DFT results

Calculations on monoclinic TlMnF4 [C2/c, No. 15] with r2SCAN+U+rVV10 yield an atomic volume of 14.6 Å³ per atom.

Calculations on orthorhombic Rb4RaAs2 [Pnma, No. 62] with r2SCAN+rVV10 yield an atomic volume of 43.4 Å³ per atom.